| crystal | space group | system | functional | remark | E_vac − E_VBM [eV] |
|---|---|---|---|---|---|
| W2S3Se | Pm | ultrathin sheet, 2 layers | HSE06@PBE | doubtful | 5.39 |
| 1T-HfSe2 | P-3m1 | sheet, 1 layer | rSCAN | - | 5.85 |